DFT results

r²SCAN gives intermetallic La2Tl (#194) a crystallographic density Dx of 8.153 g/cm^3, an avg. NN distance rNN of 3.359 angstrom, a unit-cell edge length a of 5.640 angstrom, a lattice constant c of 7.131 angstrom and an average Tl-site bond length (11 nearest neighbors) of 3.561 angstrom.